| Formula | Case | Theory | Remark | Mean electron effective mass [electron masses] |
|---|---|---|---|---|
| NaCl-type SrTe | (001) in-plane biaxial strain of +3%, no out-of-plane cell relaxation | SCAN | doubtful | 0.38 |